Calculated properties

PBE+U run on orthorhombic Eu5Ga3Pt2 in Cmcm finished: volume = 28.5 Å³/atom
PBE run on Nb3Co2Ni2Si5 in Pmm2 finished: volume = 14.7 Å³/atom
SevenNet-0 (machine-learned potential) run on SrZnSi2O6 in C2/c finished: bulk modulus = 97 GPa
AM05 run on monoclinic NTiW in Cm, -1.5% biaxial strain in the (001) plane finished: density of states within about 0.2 eV of the Fermi level = 0.357 states/eV per atom, energy relative to the unstrained cell = 8.382 meV/atom, mean in-plane stress, positive in tension = -7.719 GPa
r2SCAN run on tetragonal NiPtSi2 in P4mm, +3% uniaxial strain along [100] finished: volume = 13.1 Å³/atom
r2SCAN run on trigonal CoCuPt in P3m1, +4.5% biaxial strain in the (0001) plane finished: net magnetic moment = 0.77 μB/atom
r2SCAN run on trigonal F18Fe6LiNa2 in P321 finished: net magnetic moment = 0.07 μB/atom
PBEsol run on orthorhombic ordered Ga1.5Al0.5NSb in Cmm2 finished: density = 5.724 g/cm³, mean distance to the nearest neighbour = 2.133 Å, lattice constant a = 6.443 Å, lattice constant b = 7.980 Å, lattice constant c = 5.728 Å, mean distance from the Sb site to its 4 nearest neighbours = 2.712 Å
PBE run on orthorhombic InN2Y in Imm2 finished: energy relative to the P4/nmm order = 23.78 meV/atom
r2SCAN+D3(BJ) run on monoclinic ordered W0.5Mo0.5S2 in Cm, -3.6% biaxial strain in the (100) plane finished: lattice constant a = 15.35 Å, lattice constant b = 3.057 Å, lattice constant c = 10.59 Å, density = 6.665 g/cm³, mean distance to the nearest neighbour = 2.378 Å, shortest distance from Mo to its first shell of neighbours = 2.375 Å
PBEsol run on tetrataenite (FeNi), +2% uniaxial strain along [001] (remark: without LO-TO splitting) finished: highest zone-center phonon frequency = 290 cm-1
PBEsol run on monoclinic O5PbW in Pm, on the lattice of HfWO5 (remark: doubtful) finished: hole mass (harmonic mean over directions) = 2.385 m_e